Simulation summary

When cubic LiTaRuPb [F4̄3m] is calculated with PBEsol+DMFT, the largest paramagnetic-state d-shell local moment at long times is 0.050 Bohr magnetons and the maximum instantaneous local moment of a d shell is 1.468 Bohr magnetons.
When orthorhombic TiNbB₄ [Pmmm] (superlattice period 1 + 1) is calculated with PBEsol+DMFT, the largest paramagnetic-state d-shell local moment at long times is 0.066 Bohr magnetons, the maximum instantaneous local moment of a d shell is 1.673 Bohr magnetons and the quasiparticle mass enhancement is 1.077.
When VSnS2Se2 [P-3m1] is calculated with PBEsol+DMFT, the largest paramagnetic-state d-shell local moment at long times is 0.935 Bohr magnetons, the maximum instantaneous local moment of a d shell is 1.989 Bohr magnetons and the quasiparticle mass enhancement is 1.920.
When trigonal V₆N₂O [P3̄1m] is calculated with PBEsol+DMFT, the largest paramagnetic-state d-shell local moment at long times is 0.222 Bohr magnetons, the maximum instantaneous local moment of a d shell is 1.843 Bohr magnetons and the quasiparticle mass enhancement is 1.360.
We ran PBEsol+DMFT on hexagonal Ti₂Si [P6̄2m] and found that its largest paramagnetic-state d-shell local moment at long times is 0.137 Bohr magnetons, its maximum instantaneous local moment of a d shell is 1.647 Bohr magnetons and its quasiparticle mass enhancement is 1.192.
We ran PBEsol+DMFT on cubic Nb₃Rh [Pm3̄n] and found that its largest paramagnetic-state d-shell local moment at long times is 0.120 Bohr magnetons, its maximum instantaneous local moment of a d shell is 1.732 Bohr magnetons and its quasiparticle mass enhancement is 1.128.
We ran PBEsol+DMFT on Ti2FeCoAl8 [I4/mmm] (on the lattice of Mn2FeCoAl8) and found that its largest paramagnetic-state d-shell local moment at long times is 0.478 Bohr magnetons, its maximum instantaneous local moment of a d shell is 1.635 Bohr magnetons and its quasiparticle mass enhancement is 1.476.
We ran PBEsol+DMFT on MgScRu [P-62m] and found that its largest paramagnetic-state d-shell local moment at long times is 0.061 Bohr magnetons, its maximum instantaneous local moment of a d shell is 1.395 Bohr magnetons and its quasiparticle mass enhancement is 1.065.
We ran PBEsol+DMFT on Mn2NiPt9 [P-3m1] and found that its largest paramagnetic-state d-shell local moment at long times is 3.895 Bohr magnetons and its maximum instantaneous local moment of a d shell is 4.010 Bohr magnetons.
When cubic IrRhZnAl [F4̄3m] is calculated with PBEsol+DMFT, the largest paramagnetic-state d-shell local moment at long times is 0.020 Bohr magnetons, the maximum instantaneous local moment of a d shell is 1.106 Bohr magnetons and the quasiparticle mass enhancement is 1.043.
When VCrPt4 [Pmmm] (+1.5% uniaxial strain along [010]) is calculated with PBEsol+DMFT, the largest paramagnetic-state d-shell local moment at long times is 2.689 Bohr magnetons and the maximum instantaneous local moment of a d shell is 3.210 Bohr magnetons.
We ran PBEsol+DMFT on L12 NbCo₃ [Pm3̄m] and found that its largest paramagnetic-state d-shell local moment at long times is 0.229 Bohr magnetons, its maximum instantaneous local moment of a d shell is 1.729 Bohr magnetons and its quasiparticle mass enhancement is 1.509.